Simulation summary

rhombohedral In2CaS4 (R-3m) was studied in r2SCAN+rVV10, where its formation energy equals -1.21 eV per atom.
Within r2SCAN meta-GGA, cubic PdAgKF6 (F-43m) is found to have a formation energy of -1.84 eV per atom.
Within r2SCAN meta-GGA, K2Ni2VS4 (P42/mcm) is found to have a formation energy of -1.08 eV per atom.
Within r2SCAN meta-GGA, tetragonal La2CsBr5 (I4/mcm) is found to have a formation energy of -2.05 eV per atom.